crystal	case	method	remark	Bader charge of He [e]	largest displacement of an atom of the glass [Å]	strain energy of the glass [eV]
amorphous Y2O3	one He atom, at one cell's bottleneck, in a ring of 4 Y and 4 O atoms, centred 2.01 Å from the nearest atom of the undisturbed glass, closest contact He to O 2.20 Å, at the transition state	r2SCAN+rVV10	a learned potential made the glass	-0.04	0.23	0.13